Calculated properties

Formula	System	Theory	Remark	Result
low-density a-InGaZnO₄ (ρ = 5.24 g/cm³)	In atom (with a share of the trapped electrons; neighbours O at 2.07, 2.12 and 2.23 Å; nearest metal Ga at 2.67 Å; 1.41 Å from the defect) at an O vacancy (charge 0; the missing O was bonded to 1 In, 1 Ga and 1 Zn; nearest metals In at 1.4 Å, Ga at 1.4 Å, Zn at 2.6 Å, Zn at 3.4 Å and Zn at 3.5 Å)	r²SCAN	such values missed their lab check, which had only other elements; a learned potential made the glass	nuclear quadrupole interaction constant C_Q(¹¹⁵In) 387 MHz; electric-field-gradient (EFG) asymmetry η 0.84
amorphous In-Ga-Zn oxide (In:Ga:Zn = 2:1:1)	In atom (bonded to 5 O; 3.72 Å from the defect) at an O vacancy (charge 0; the missing O was bonded to 2 In and 1 Ga; nearest metals Ga at 1.6 Å, In at 1.9 Å, In at 2.6 Å, Zn at 2.7 Å and Zn at 2.9 Å)	LAK on r2SCAN geometries	such values missed their lab check, which had only other elements; a learned potential made the glass	nuclear quadrupole interaction constant C_Q(¹¹⁵In) -262 MHz
amorphous In-Zn oxide (In:Zn = 1:1)	In atom (bonded to 6 O; 3.91 Å from the defect) at an O vacancy (charge 0; the missing O was bonded to 2 In and 1 Zn; nearest metals In at 1.7 Å, Zn at 1.7 Å, In at 1.8 Å, Zn at 3.4 Å and Zn at 3.5 Å)	LAK on r2SCAN geometries	such values missed their lab check, which had only other elements; a learned potential made the glass	nuclear quadrupole interaction constant C_Q(¹¹⁵In) -157 MHz